crystal  symmetry  case  functional  calculated band gap Eg [eV]
CdHgZnSe₃  Imm2  -  HSE06@PBE  1.00
PtNi7Ge7Si  Cm  +1.6% biaxial strain in the (001) plane  DFT-r2SCAN  0.00
ZrSiC2  P63mc  -0.75% uniaxial strain along [0001]  HSE06@PBE  1.62
Al₅PAs₂Sb₂  Cm  with the lattice vectors of Ga₅PAs₂Sb₂  PBEsol0  2.22